Within r2SCAN, a neutral vacant Se site (3-fold site) in a sheet of Bi2SSe2 (simulation box of 35 atoms) (remark: doubtful) is found to have an E_vac − E_CBM of 5.07 eV.

Within r2SCAN, the (110) surface of MgHN in Ama2 (5.3 Å film) is found to have an E_vac − E_CBM of 2.41 eV.

Within r2SCAN, a film with its surfaces parallel to the (11-20) planes of CaZrP2 (around 9 Å in thickness, indices relative to the ordered structure's axes, outermost Ca exchanged for Cd) is found to have an E_vac − E_CBM of 4.67 eV.

Within r2SCAN, the Sr2IrNiO6 (100) surface in I4/m (t_film = 10.9 Å) is found to have an E_vac − E_CBM of 4.89 eV.

Within rVV10, a 2D form of Sn2TeS6 in P-31m (thickness 1 layer) is found to have an E_vac − E_CBM of 5.26 eV.

the NaAsS2 (001) surface in C2/c (t_film = 13.7 Å) was studied in HSE06, where its E_vac − E_CBM equals 3.56 eV.

Within vdW-DF2, the Cs2Y2S3Te (11-20) surface in P3m1 (t_film = 10.3 Å) is found to have an E_vac − E_CBM of 2.44 eV.

the KNaGe2As2 (11-20) surface in P3m1 (t_film = 5.7 Å) was studied in PBEsol, where its E_vac − E_CBM equals 2.62 eV.

the β-cristobalite-type germanium oxide (110) surface in I-42d (t_film = 5.4 Å) was studied in r2SCAN, where its E_vac − E_CBM equals 5.41 eV.

Within rVV10, the aluminium oxide (010) surface in P2_1/c (t_film = 6.0 Å) is found to have an E_vac − E_CBM of 3.92 eV. Experiment gives Al2O3 (phase not stated) an electron affinity of 1.92 eV.

the Ga2AlB2As5 (11-20) surface in R3m (t_film = 3.7 Å) was studied in PBEsol (remark: doubtful: this method may have relaxed the cell to another structure than the given one), where its E_vac − E_CBM equals 4.49 eV.

the Sn3SeTe2 (11-20) surface in P-3m1 (t_film = 8.7 Å) was studied in revTPSS, where its E_vac − E_CBM equals 3.87 eV.

Within HSE06, the MgCd4SeTe4 (010) surface in Cm (t_film = 6.8 Å) is found to have an E_vac − E_CBM of 3.49 eV.

Within HISS, a 2D form of TeSe2 in R-3m (thickness 1 layer) is found to have an E_vac − E_CBM of 4.98 eV.

the Li3CuCl4 (11-20) surface in R3m (t_film = 9.5 Å) was studied in r2SCAN, where its E_vac − E_CBM equals 2.29 eV.

Within r2SCAN, a sheet of GaSF in Pnnm (4 layers) is found to have an E_vac − E_CBM of 4.86 eV.

Within HSE06, a film with its surfaces parallel to the (11-20) planes of Ca2SF2 (~10 Å thick, indexed on the ordered crystal's axes) is found to have an E_vac − E_CBM of 1.27 eV.

Within r2SCAN+rVV10+SOC, a 2D form of In2ZrSe3 in P2_1/m (thickness 1 layer) is found to have an E_vac − E_CBM of 4.08 eV.

the K2NaIrH6 (110) surface in Fm-3m (t_film = 11.3 Å) was studied in PBEsol, where its E_vac − E_CBM equals 2.09 eV.

A sheet of ZnBi2F12 was studied in r2SCAN, where its E_vac − E_CBM equals 7.84 eV.

Within HSE06, the CsInBr3 (10-10) surface in R-3 (t_film = 7.0 Å) is found to have an E_vac − E_CBM of 3.36 eV.

A 2D form of cobaltic chloride in R-3 (3-layer) was studied in HSE12s, where its E_vac − E_CBM equals 4.76 eV.

the AuAlS2 (001) surface in C2/c (t_film = 5.8 Å) was studied in r2SCAN+SOC, where its E_vac − E_CBM equals 3.70 eV.

Within LDA, the cadmium(II) telluride (010) surface in Pbca (t_film = 9.2 Å) is found to have an E_vac − E_CBM of 4.14 eV. In experiments on CdTe (F-43m), the electron affinity is 4.28 eV (p-type).